Calculated properties

An O atom (bonded to 1 Ga and 3 Zn at 1.86 to 2.08 Å) in low-density amorphous InGaZnO4 (5.53 g/cm³) (quenched structure 5, no defects) was studied in r2SCAN with semicore states (remark: such values missed their lab check; a learned potential made the glass; the sign means little, as η is near 1), where its quadrupole coupling C_Q of ¹⁷O equals 2.47 MHz.